According to revPBE+D3(BJ), a (11-20) slab of GaCaLiAs2 (space group P3m1) (8.3 Å slab) (remark: doubtful: it includes the strain energy of another functional's geometry) has a surface energy σ of 0.99 J m-2.
According to DFT (PBEsol), a (11-20) slab of AlGaIn2O6 (space group R-3) (7.9 Å slab) has a surface energy σ of 1.04 J m-2.
According to SevenNet-0 (machine-learned potential), a (10-10) slab of YSc2N3 (space group P-3m1) (5.6 Å slab) has a surface energy σ of 2.49 J m-2.
According to DFT (PBEsol), the (100) surface of Zr3Ta2C5 (space group R-3m) (11.2 Å film) (remark: doubtful: it includes the strain energy of another functional's geometry) has a surface energy σ of 4.44 J m-2.
According to rSCAN, the (10-10) surface of NiAuSn2 (space group P-3m1) (10.8 Å film) (remark: doubtful: it includes the strain energy of another functional's geometry) has a surface energy σ of 0.88 J m-2.
According to DFT (PBEsol), the (11-20) surface of In5P2As3 (space group R3m) (4.2 Å film) has a surface energy σ of 0.49 J m-2.
According to DFT (PBEsol), a (110) slab of B1 lanthanum monoselenide (4.3 Å slab) has a surface energy σ of 1.01 J m-2.
According to PET-OMat-S (machine-learned potential), a (100) slab of Ir2CeSi2 (space group I4/mmm) (8.1 Å slab) has a surface energy σ of 1.74 J m-2.
According to DFT (r2SCAN), a (100) slab of Ni2Co2Fe (space group C2/m) (14.2 Å slab) (remark: doubtful: it includes the strain energy of another functional's geometry) has a surface energy σ of 2.60 J m-2.
At the DFT (PBE) level, a (11-20) slab of Ti2CSn MAX phase (4.8 Å slab) shows a surface energy σ of 1.96 J m-2.
Measurements on Ga (Cmce) find a mean surface energy of 0.767 J/m² (283 to 293 K). According to MS2, a (010) slab of α-gallium (11.6 Å slab) (remark: doubtful: it includes the strain energy of another functional's geometry) has a surface energy σ of 1.04 J m-2.
According to PET-OMAD-S (machine-learned potential), the (010) surface of WTiSi2 (space group P-6m2) (7.4 Å film) has a surface energy σ of 2.24 J m-2.
According to DFT (PBE), the (111) surface of alpha′-Ag3In (space group Pm-3m) (7.3 Å film) has a surface energy σ of 0.60 J m-2.
At the PET-OMAD-S (machine-learned potential) level, the (010) surface of AgAl3 (space group P2/c) (11.5 Å film) shows a surface energy σ of 0.90 J m-2.
According to r2SCAN+rVV10, a (11-20) slab of WC-type niobium nitride (space group P-6m2) (4.4 Å slab) (remark: doubtful: it includes the strain energy of another functional's geometry) has a surface energy σ of 3.52 J m-2.
At the DFT (PBEsol) level, a (11-20) slab of Ca2NI (space group R-3m) (7.5 Å slab) shows a surface energy σ of 0.61 J m-2.